compound & symmetry & case & functional & remark & result \\
\hline
Ba$_{2}$O$_{8}$Si$_{3}$ & No. 4 & holes in the valence band & r2SCAN with spin–orbit coupling & The holes are so heavy that they may hop rather than move in bands, which the calculation assumes & peak thermoelectric power factor per relaxation time at 300 K 1.2 ×10¹⁰ W/(m K² s); peak thermoelectric power factor per relaxation time at 600 K 1.1 ×10¹⁰ W/(m K² s); peak thermoelectric power factor per relaxation time at 900 K 1.1 ×10¹⁰ W/(m K² s) \\
In$_{7}$Te$_{10}$ & No. 155 & electron carriers & r2SCAN with spin–orbit coupling & The undoped crystal's own electrons and holes change the coefficient by 10 μV/K or more up to 10¹⁸ per cm³ at 900 K, and the second set's often at heavier doping and lower temperature too. Those values hang on the gap, and on giving electrons and holes the same relaxation time. r2SCAN usually makes a gap too narrow. In the DFT code and without spin-orbit coupling, HSE06 gives these bands a gap of 1.72 eV & peak thermoelectric power factor per relaxation time at 900 K 16 ×10¹⁰ W/(m K² s) \\